Simulation summary

## (101) surface of α-cristobalite SiO2 with 4.9 Q³ silanols/nm², band of the Si-O stretch of OH bonded to Si (mixed with the motion of the slab's own bonds; one mode per cell) at the reacting site after the step O-HfCl3* + H2Se → O-HfCl2(SeH)* + HCl (earlier: HfCl4 binds at O-H and loses Cl as HCl), cell covering 1.6 square nanometres
HSE06-D3(BJ) results
remark: not checked against measurements; the product may have lower forms
IR intensity per cell from the dynamic dipole normal to the surface: 53 km/mol

## β-phase Si3N4 (0001) surface with areal densities of 6.0 NH2/nm² and 6.0 NH/nm², band of the bend of NH bonded to Mo and N (mixed with the motion of the slab's own bonds; the lower in wavenumber of 2 such; 2 modes per cell) at the reacting site after the step N-MoF5* + N2H4 → N-MoF4(NHNH2)* + HF (earlier: MoF6 binds at N-H and loses F as HF; one surface proton had also moved), cell covering 1.5 square nanometres
rev-vdW-DF2 results
remark: not checked against measurements; the product may have lower forms; less sure, as it couples to atoms that were held
IR intensity per cell from the dynamic dipole normal to the surface: 18 km/mol

## amorphous InGaZnO4 with a surface OH density of 6.9 nm⁻², band of the symmetric N-C stretch of CH2 bonded to C and N (mixed with the C-C stretch of CH3 bonded to C; rock of CH3 bonded to C; the higher in wavenumber of 2 such; one mode per cell) at the reacting site before the step O-SiH2(NEt2)* + H2O → O-SiH2(OH)* + HNEt2 (earlier: SiH2(NEt2)2 binds at O-H and loses NEt2 as HNEt2), cell covering 1.2 square nanometres
rev-vdW-DF2 results
remark: not checked against measurements; one small patch, and a learned potential made the glass
IR intensity per cell from the dynamic dipole normal to the surface: 10 km/mol

## bare Ru(0001), band of the twist of CH2 bonded to C and three Ru (one mode per cell) at the reacting site after the step ZnEt2 → ZnEt* + Et*, 1.0 nm² cell
rev-vdW-DF2 results
remark: not checked against measurements; the product may have lower forms
IR intensity per cell from the dynamic dipole normal to the surface: 0.0 km/mol

## (2×1)-reconstructed Si(100) surface with each dimer capped by one NH2 and one H and all NH2 on the same side of the row, band of the antisymmetric N-H stretch of NH2 bonded to Si (one mode per cell) at the reacting site after the step N-H* + SiMe3(NMe2) → N-SiMe3* + HNMe2, cell covering 1.2 square nanometres
rev-vdW-DF2 results
remark: not checked against measurements; the product may have lower forms
IR intensity per cell from the dynamic dipole normal to the surface: 1.7 km/mol

## amorphous Al2O3 with a surface OH density of 7.2 nm⁻², band of the O-H stretch of OH bonded to two Al (the higher in wavenumber of 2 such; one mode per cell), cell covering 1.1 square nanometres
r²SCAN+rVV10 results
remark: not checked against measurements; one small patch, and a learned potential made the glass
IR intensity per cell from the dynamic dipole normal to the surface: 28 km/mol

## hydroxylated m-HfO2(-111) with 2.3 terminal and 2.3 bridging OH groups per nm², band of the skeletal bend at Mo bonded to five F and two O (mixed with the skeletal bend at Hf bonded to F and six O; the lower in wavenumber of 2 such; one mode per cell) at the reacting site after the step O-H* + MoF6 → O-MoF5* + HF, cell covering 1.3 square nanometres
GGA-PBEsol results
remark: not checked against measurements; other bonds also changed, which the equation doesn't show; the product may have lower forms; less sure, as it couples to atoms that were held; rough, from few k-points
IR intensity per cell summed over both in-plane directions: 6.9 km/mol